## silicon–krypton neutral-atom pair in isolation, CM-frame energies, classical scattering off the repulsive wall of the lowest electronic state found
scalar-relativistic Hartree-Fock results
remark: not checked against measurements
MTCS at 100 eV: 3.96 Å²
MTCS at 300 eV: 2.17 Å²
MTCS at 1000 eV: 1.04 Å²
MTCS at 3000 eV: 0.481 Å²

## 4H-silicon carbide (No. 186), phosphorus replacing silicon next to fluorine replacing carbon (P_{Si}–F_{C}), most stable configuration of each charge state
r2SCAN results
remark: not checked against measurements
relaxation volume ΔV_rel of the +1 charge state, Fermi energy at the valence band edge: 5.9 Å3
Ω_rel for q = +1 with EF at the conduction-band minimum: 6.3 Å3
dE_f/dε_∥ ((001) biaxial strain, tension positive, charge state +1, EF = E_VBM): -217 meV/%
rate of change of the formation energy with uniaxial-stress tensile strain along [100], q = +1, Fermi energy at the valence band edge, lowest value over orientations: -116 meV/%
max ∂E_form/∂ε for [100] uniaxial stress, tension positive, maximum taken over orientations, charge state q = +1, εF = VBM: -67 meV/%

## amorphous Ga2O3, O atom (bonded to 4 Ga; 2.91 Å from the defect) at interstitial H (charge +1; as a hydroxyl; nearest metals Ga at 2.3 Å, Ga at 2.6 Å, Ga at 2.7 Å, Ga at 2.8 Å and Ga at 2.9 Å)
r2SCAN results
remark: not checked against measurements; a learned potential made the glass; includes a lasting rearrangement of the glass; without the cell's charged background, about 0.2 eV higher per unit of positive charge; with the core hole its sign may differ
initial-state oxygen 1s core-electron binding energy minus its mean value in the film without defects: 0.23 eV
defect-induced initial-state shift in the O 1s binding energy of the same atom: 0.20 eV

## scission of surface-bound CHCC(C)CHCHC into surface-bound CHCCCHCHC and a carbon adatom on Ir(211)
harmonic transition-state theory on optB88-vdW//rev-vdW-DF2 results
remark: the same calculation in rev-vdW-DF2 missed its lab check on barriers; a much lower path may exist
log10(kf/s⁻¹) at 200 °C: -5.2
log10(kf/s⁻¹) at 300 °C: -2.0
log10(kf/s⁻¹) at 400 °C: 0.3
log10 of the backward rate constant in site⁻¹ s⁻¹ at 300 °C and unit coverages: -3.0

## breakup of an adsorbed I2 molecule into 2 surface-bound iodine atoms on the Si-terminated (112) face of MoSi2 in its tetragonal structure
RPBE//rev-vdW-DF2 results
remark: not checked against measurements
energy of reaction with all species adsorbed separately: -1.86 eV

## gas-phase dissociative electron attachment e⁻ + WCl5(OiPr) → WCl4(OiPr) + Cl⁻
PBE0-D3(BJ)//ωB97X-D3(BJ) results
remark: not checked against measurements
thermodynamic threshold (T = 0 K): -1.16 eV

## C penetration into Rh(100), 1.7 C atoms/nm², from the lowest-energy site within 2.15 Å below the surface to the lowest-energy site at a depth of 2.15–4.3 Å
RPBE on rescaled rev-vdW-DF2 geometries results
overall activation barrier Ea (not ZPE-corrected): 1.63 eV

## interstitial C at the asymmetric 52.2° grain boundary (3 -4 0)/(2 -11 10) (Σ75) in fcc Cu, site ranked 24 of 70 from the most stable by a learned potential, 1.04 solute atoms per nm²
r2SCAN results
remark: not checked against measurements
segregation energy E_seg, referenced to the lowest-energy site in bulk Cu (negative means segregation is favorable): -0.59 eV

## [MoO2(C2H2O4)(C2O4)(OH)]⁻(aq), distorted octahedral, singlet, ligand bound by 3 carboxyl O, protonated at carboxyl O ×2; ligand, in any protonation state: oxalate
ωB97M-V/SMD//B3LYP-D4 with no outer waters results
Mo partial atomic charge (IAO): 1.87 e
Σq_IAO over the C2O4 ligand: -1.33 e
Σq_IAO over the C2H2O4 ligand: -0.03 e
mean IAO charge per oxido ligand: -0.58 e
net IAO charge on coordinated hydroxide: -0.36 e
highest IAO charge on any H atom: 0.443 e

## an isolated pair of neutral H and O atoms, lowest electronic state found, relative to the separate atoms
scalar-relativistic ωB97M-V results
remark: not checked against measurements
two-body interaction energy at 0.05 Å separation: 1737.9 eV
two-body interaction energy at 0.07 Å separation: 1125.7 eV
two-body interaction energy at 0.1 Å separation: 690.7 eV
two-body interaction energy at 0.125 Å separation: 499.0 eV
two-body interaction energy at 0.15 Å separation: 376.2 eV
two-body interaction energy at 0.2 Å separation: 229.7 eV

## amorphous InGaZnO4, O atom (bonded to 1 In, 1 Ga and 2 Zn; 3.52 Å from the defect) at an O vacancy (charge 0; the missing O was bonded to 2 In and 1 Zn; nearest metals Zn at 1.7 Å, In at 1.8 Å, In at 2.2 Å, Zn at 2.7 Å and Zn at 3.1 Å)
r2SCAN results
remark: such values missed their lab check; a learned potential made the glass
C_Q(¹⁷O): -2.83 MHz
EFG asymmetry parameter η: 0.82

## clean C54-TiSi2(001), surface Ti atom (bonded to 5 Si, and to Cl of the adsorbate; 0.1 Å above the adsorbate-free surface's top heavy atom) beside reacted HCl (split into Cl (on Ti) and H (on Si and Ti)), surface coverage 0.64 nm⁻²
PBEsol ΔSCF on r²SCAN+rVV10 geometries results
remark: its lab check passed, but had no case like this; the thin slab distorts; the surface is metastable, as it has a lower form; includes a rearrangement of the slab; other products may be lower
Ti 2p3/2 binding energy shift relative to the substrate peak: 0.80 eV

## ZnCl(a) → Zn(a) + Cl(a) dissociation step on the Ru(0001) facet
r²SCAN+rVV10//rev-vdW-DF2 results
remark: the same calculation in rev-vdW-DF2 missed its lab check
forward activation barrier from the adsorbed reactant: 0.01 eV

## tin–xenon neutral-atom pair in isolation, head-on impact, CM-frame energies, lowest electronic state obtained
scalar-relativistic LDA results
remark: not checked against measurements
distance of closest approach at 1 eV: 2.432 Å
distance of closest approach at 3 eV: 2.217 Å
distance of closest approach at 10 eV: 1.920 Å
distance of closest approach at 30 eV: 1.617 Å
distance of closest approach at 100 eV: 1.281 Å
distance of closest approach at 300 eV: 1.009 Å

## monoclinic zirconium dioxide (No. 14), sulfur replacing oxygen (S_{O}), at the O site with 3 Zr neighbors (average distance 2.09 Å), spin moment 0 μB in the +6 charge state and 1 μB in the +5 charge state, with the +6 charge state in a metastable structure
DD-r²SCAN results
remark: it has rearranged away from the named sites; one charge is never the lowest (negative U); an unsure charge correction
transition level ε(5+/6+) measured from the VBM: 2.44 eV
transition level ε(5+/6+) measured down from the CBM: 3.57 eV

## OH-terminated amorphous HfO2 (6.7 OH nm⁻²), reaction O-H* + HfCp2Cl2 → O-Hf(C5H5)Cl2* + CpH (HfCp2Cl2 = dichlorobis(cyclopentadienyl)hafnium) at a full inhibitor layer of bis(dimethylamino)dimethylsilane (bound by SiMe2(NMe2)2 + H* → SiC4H12N* + C2H7N; 1.7 per nm²), less one molecule per cell,, surface cell area 1.19 nm²
optB88-vdW//r²SCAN+rVV10 results
remark: not checked against measurements; one patch of a glass that a learned potential made
reaction energy before product desorption, relative to the separated reactants: -1.62 eV
net reaction energy with reactants and products at infinite separation: -0.84 eV